DFT results

RbI4 in No. 14, without spin polarization by r2SCAN+rVV10 → enthalpy of formation -0.7 eV per atom
Ca2Zr3S8 in No. 166 by DFT-r2SCAN → atomic volume 24 Å³ per atom
ScMg3 in No. 217, H_i by DFT-PBE → E_bind (single H interstitial) 0.98 eV, ΔV_rel(H_i) 1.7 Å3, Δμ_tot of the cell upon incorporation of a single H atom 0.00 μB
Pb2Cd3Cl2F8 in No. 139 by r2SCAN+rVV10 → enthalpy of formation -2.3 eV per atom